Calculated properties

- zinc oxide ZnO (space group #186), wurtzite, [2-1-10] tension under constant 2 GPa hydrostatic tensile stress, other stress components relaxed, stress and strain relative to the hydrostatic state: DFT-r2SCAN volume change at 15% tensile strain 0.8 %, volume change at 17.5% tensile strain -0.2 %, volume change at 18.2% tensile strain -0.6 %, volume change at 20% tensile strain -2.5 %
- Ag-Sn compound Ag3Sn (space group #59), D0a, b < c < a, (010)[001] shear, other stress components relaxed: DFT-r2SCAN volumetric strain at a shear strain of 12.2% 0.6 %, volumetric strain at a shear strain of 14% 0.7 %
- Ru (space group #194), ordered alloy with Re substituting for 1 of 16 Ru atoms, charge-neutral Ru15Re cell with P-6m2 symmetry, under [0001] uniaxial tensile stress, remaining stresses zero: DFT-r2SCAN volume change at 1% tensile strain 0.5 %, volume change at 2.5% tensile strain 1.4 %, volume change at 5% tensile strain 3.0 %, volume change at 7.5% tensile strain 4.6 %, volume change at 8.8% tensile strain 5.5 %, volume change at 10% tensile strain 6.4 %
- barium tin oxide BaSnO3 (space group #221), cubic perovskite, uniaxial tension along [111], lateral stresses relaxed: DFT-r2SCAN (remark: past the first instability in r2SCAN) volume change at 12.5% tensile strain 7.3 %, volume change at 15% tensile strain 9.0 %, volume change at 17.5% tensile strain 10.8 %, volume change at 20% tensile strain 12.4 %, volume change at 22.5% tensile strain 14.2 %, volume change at 25% tensile strain 16.2 %
- calcium oxide CaO (space group #225), under [111] uniaxial tensile stress: DFT-r2SCAN (remark: past the first instability in r2SCAN) volume change at 20% tensile strain 15.6 %, volume change at 22.5% tensile strain 18.4 %, volume change at 25% tensile strain 21.3 %, volume change at 27.5% tensile strain 24.6 %, volume change at 30% tensile strain 28.1 %, volume change at 32.5% tensile strain 31.5 %
- ruthenium oxide RuO2 (space group #136), rutile-type, tension parallel to [100] (other stress components fully relaxed): DFT-r2SCAN (remark: run without spin, though a magnetic state lies lower at the highest stress; past the first instability in r2SCAN) volume change at 32.5% tensile strain 6.7 %
- rhodium silicide RhSi (space group #198), B20 structure, tensile strain along [110] with all other stress components zero: DFT-r2SCAN volume change at 11.1% tensile strain 4.3 %, volume change at 11.5% tensile strain 4.9 %, volume change at 12.5% tensile strain 4.7 %, volume change at 12.8% tensile strain 4.6 %, volume change at 13.1% tensile strain 4.7 %, volume change at 13.8% tensile strain 4.6 %
- niobium phosphide NbP (space group #109), structure type NbAs, tensile axis ∥ [001], other σ_ij = 0: DFT-r2SCAN volume change at 1% tensile strain 0.5 %, volume change at 2.5% tensile strain 1.2 %, volume change at 5% tensile strain 2.5 %, volume change at 7.5% tensile strain 3.7 %, volume change at 10% tensile strain 4.9 %, volume change at 12.5% tensile strain 6.1 %
- aluminum nitride AlN (space group #186), ordered alloy with B substituting for 1 of 2 Al atoms, wurtzite-type AlBN2, charge-neutral Cm cell, B ordered in full (0001) layers, (10-10)[-12-10] shear with the remaining stresses relaxed to zero: DFT-r2SCAN (remark: the cell distorts with no load, and only one orientation of that was followed; B has broken a bond, so the cell is no longer wurtzite) volumetric strain at a shear strain of 15.8% -0.2 %, volumetric strain at a shear strain of 17.5% -0.6 %
- GeTe (space group #160), polar rhombohedral phase, resolved shear on (11-20) in [-1101], other stresses zero: DFT-r2SCAN (remark: the structure may change to another form before the highest stress) volumetric strain at a shear strain of 12.2% 5.3 %, volumetric strain at a shear strain of 14% 6.9 %
- nickel silicide Ni2Si (space group #62), structure type Co2Si, b < a < c, shear plane (101), shear direction [010], all other σ_ij = 0: DFT-r2SCAN volumetric strain at a shear strain of 1.4% 0.0 %, volumetric strain at a shear strain of 3.5% 0.1 %, volumetric strain at a shear strain of 7% 0.3 %, volumetric strain at a shear strain of 10.5% 0.6 %, volumetric strain at a shear strain of 14% 1.0 %, volumetric strain at a shear strain of 17.5% 1.4 %
- W (space group #229), ordered alloy with Mg substituting for 1 of 16 W atoms, W15Mg (Pm-3m), neutral cell, [100] uniaxial tension with lateral and shear stresses relaxed: DFT-r2SCAN volume change at 1% tensile strain 0.4 %, volume change at 2.5% tensile strain 1.1 %, volume change at 5% tensile strain 2.1 %, volume change at 7.5% tensile strain 3.1 %, volume change at 10% tensile strain 3.8 %, volume change at 12.5% tensile strain 4.4 %